Relaxed structures from a DFT study of Cu on Mg's site in MgO (Fm-3m)

They can include metastable forms, forms that only their symmetry keeps from distorting, and reference structures, such as a clean host or a free molecule. Many lattices were held, and may come from another functional. Learned potentials proposed many of the starting structures, and made any amorphous part.

A supercell with the defect (1 Cu, 79 Mg and 80 O atoms, net moment 1 μB), relaxed in HSE06:
160
Lattice="4.2038 8.4076 -8.4076 8.4076 8.4076 4.2038 8.4076 -8.4076 4.2038" pbc="T T T"
Mg 4.203 6.296 -6.326
O 6.305 6.306 -6.312
Mg 6.315 8.408 -6.327
O 8.4 2.108 -4.203
Mg 10.512 2.101 -4.203
O 2.102 4.204 -4.204
Mg 4.203 4.205 -4.206
O 6.303 4.208 -4.205
Mg 8.406 4.206 -4.204
O 10.504 4.213 -4.203
O 4.204 6.314 -4.217
Mg 6.304 6.307 -4.21
O 8.405 6.309 -4.205
Mg 10.507 6.309 -4.204
O 6.297 8.408 -4.216
Mg 8.406 8.408 -4.208
O 10.509 8.408 -4.203
O 8.404 10.506 -4.205
Mg 10.507 10.506 -4.204
O 10.504 12.602 -4.203
O 12.611 0 -2.172
Mg 6.306 0 -2.102
O 8.401 0 -2.1
Mg 10.5 0 -2.123
O 2.101 2.102 -2.097
Mg 4.206 2.104 -2.099
O 6.306 2.105 -2.102
Mg 8.406 2.104 -2.104
O 10.51 2.102 -2.107
Mg 12.611 2.112 -2.123
O 14.712 2.101 -2.108
O 4.204 4.209 -2.105
Mg 6.306 4.207 -2.102
O 8.407 4.209 -2.099
Mg 10.508 4.208 -2.103
O 12.611 4.213 -2.099
Mg 14.714 4.206 -2.104
O 6.306 6.31 -2.102
Mg 8.406 6.307 -2.101
O 10.506 6.31 -2.098
Mg 12.61 6.309 -2.099
O 14.711 6.307 -2.101
Mg 16.814 6.305 -2.098
Mg 6.306 8.407 -2.102
O 8.404 8.408 -2.101
Mg 10.507 8.408 -2.1
O 12.608 8.408 -2.098
Mg 14.711 8.408 -2.102
O 16.808 8.408 -2.104
Mg 8.406 10.508 -2.101
O 10.507 10.505 -2.098
Mg 12.61 10.506 -2.098
O 14.711 10.508 -2.101
Mg 16.814 10.51 -2.098
Mg 10.508 12.607 -2.103
O 12.61 12.602 -2.099
Mg 14.713 12.609 -2.104
Mg 6.308 -2.105 -0.001
O 8.41 -2.101 -0.003
Mg 10.511 -2.101 -0.007
Cu 0 0 0
O 2.161 0 -0.001
Mg 4.222 0 0
O 6.309 0 -0.001
Mg 8.409 0 -0.005
O 10.519 0 -0.013
Mg 12.612 0 0.001
Mg 2.1 2.101 0
O 4.211 2.108 -0.001
Mg 6.308 2.105 -0.001
O 8.41 2.101 -0.003
Mg 10.511 2.101 -0.007
O 12.611 2.093 -0.013
Mg 14.712 2.1 -0.006
Mg 4.205 4.206 0
O 6.308 4.208 0.001
Mg 8.408 4.204 0.002
O 10.509 4.204 0
Mg 12.611 4.203 -0.002
O 14.711 4.2 -0.001
Mg 16.814 4.201 0
Mg 6.307 6.308 0.007
O 8.408 6.315 0.013
Mg 10.508 6.307 0.007
O 12.609 6.306 0.003
Mg 14.71 6.303 0.001
O 16.808 6.299 0.001
Mg 18.919 6.307 0.001
Mg 8.407 8.408 -0.001
O 10.5 8.408 0.013
Mg 12.61 8.408 0.005
O 14.709 8.408 0
Mg 16.797 8.408 0
O 18.858 8.408 0
Mg 10.508 10.509 0.007
O 12.609 10.509 0.003
Mg 14.711 10.513 0.001
O 4.204 -4.204 2.102
Mg 6.306 -4.202 2.104
O 8.409 -4.195 2.099
Mg 10.511 -4.2 2.103
Mg 4.205 -2.102 2.098
O 6.307 -2.1 2.101
Mg 8.409 -2.099 2.098
O 10.512 -2.098 2.098
Mg 12.613 -2.1 2.101
O 4.211 0 2.103
Mg 6.308 0 2.101
O 8.411 0 2.098
Mg 10.511 0 2.1
O 12.614 0 2.102
Mg 4.205 2.102 2.099
O 6.307 2.101 2.101
Mg 8.409 2.099 2.099
O 10.513 2.098 2.098
Mg 12.613 2.1 2.101
O 14.713 2.098 2.102
O 4.204 4.204 2.102
Mg 6.306 4.202 2.104
O 8.408 4.195 2.099
Mg 10.511 4.2 2.103
O 12.612 4.199 2.099
Mg 14.713 4.2 2.102
O 16.814 4.199 2.105
O 6.307 6.306 2.108
Mg 8.408 6.296 2.122
O 10.509 6.305 2.106
Mg 12.613 6.304 2.104
O 14.713 6.302 2.102
Mg 16.813 6.303 2.099
O 18.918 6.305 2.097
Mg 10.519 8.408 2.122
O 12.618 8.408 2.1
O 8.408 8.407 2.171
O 8.408 -6.245 4.204
Mg 8.408 -4.183 4.204
O 10.515 -4.195 4.203
O 8.407 -2.096 4.204
Mg 10.512 -2.099 4.204
O 12.614 -2.099 4.205
Mg 8.408 0 4.204
O 10.51 0 4.203
Mg 12.613 0 4.208
O 14.722 0 4.216
O 8.408 2.096 4.204
Mg 10.512 2.098 4.204
O 12.614 2.099 4.205
Mg 14.715 2.1 4.21
O 16.815 2.093 4.217
Mg 8.407 4.183 4.204
O 10.515 4.195 4.203
Mg 12.613 4.201 4.204
O 14.716 4.2 4.205
Mg 16.816 4.203 4.206
O 8.408 6.245 4.204
Mg 10.507 6.307 4.203
O 12.618 6.299 4.203
Mg 14.705 0 6.327
O 14.715 2.101 6.311
Mg 16.816 2.112 6.326
